interstitial nitrogen close to the interface of SiO2 with the (001) face of silicon (model 2), 1.3 Å on the Si side of interface 1, coordinated by 3 Si at charge +1 and by 3 Si at charge -1 by HSE06 (remark: one site in one model; a metastable level; includes a wider rearrangement of the stack; the defect moves or rebonds away from this site; this method missed its lab check) → vertical trap level ET − EV(Si) for charge 0 → -1 1.16 eV, E_rel (q: 0 → -1, after the vertical transition) 0.35 eV, vertical trap level ET − EV(Si) for charge -1 → 0 0.51 eV, E_rel (q: -1 → 0, after the vertical transition) 0.30 eV, configuration-coordinate difference ΔQ between the 0 and -1 charge states 3.0 amu^½ Å
near-interface H interstitial in Si3N4/Si(111), 2.4 Å on the Si side of interface 2, coordinated by 1 Si at charge +1 and by 1 Si at charge -1 by HSE06 (remark: one site in one model; a metastable level; this method missed its lab check; includes rebonding) → vertical trap level ET − EV(Si) for charge -1 → 0 0.37 eV, E_rel (q: -1 → 0, after the vertical transition) 0.64 eV, configuration-coordinate difference ΔQ between the 0 and -1 charge states 5.5 amu^½ Å
near-interface H interstitial in Al2O3/Si(001), 0.1 Å into the Si from interface 1, the upper (001) face of Si against Al2O3, bonded to 1 O at charge +1, bonded to 1 Si at charge -1 by HSE06 (remark: one site in one model; this method missed its lab check; includes rebonding) → vertical trap level ET − EV(Si) for charge 0 → +1 0.21 eV, E_rel (q: 0 → +1, after the vertical transition) 0.40 eV, configuration-coordinate difference ΔQ between the +1 and 0 charge states 7.5 amu^½ Å
H_i near the interfaces of the HfO2/SiO2/Si(110) stack, 6.5 Å into Si from interface 1, upper Si(110)/SiO2 interface, 2 Si bonds at q = +1, 1 Si bonds at q = -1 by HSE06 (remark: one site in one model; a metastable level; this method missed its lab check) → vertical trap level ET − EV(Si) for charge +1 → 0 1.06 eV, E_rel (q: +1 → 0, after the vertical transition) 0.07 eV, vertical trap level ET − EV(Si) for charge 0 → +1 0.91 eV, E_rel (q: 0 → +1, after the vertical transition) 0.08 eV, configuration-coordinate difference ΔQ between the +1 and 0 charge states 1.1 amu^½ Å
substitutional W_Si near the interface of Si4O5N2 with an Si(001) substrate, site with 1 N and 3 O neighbors in amorphous Si4O5N2, 1.4 Å away from interface 2 by HSE06 (remark: one site in one model; this method missed its lab check) → vertical trap level ET − EV(Si) for charge +1 → 0 1.23 eV, E_rel (q: +1 → 0, after the vertical transition) 0.58 eV, vertical trap level ET − EV(Si) for charge 0 → +1 -0.11 eV, E_rel (q: 0 → +1, after the vertical transition) 0.76 eV, configuration-coordinate difference ΔQ between the +1 and 0 charge states 3.7 amu^½ Å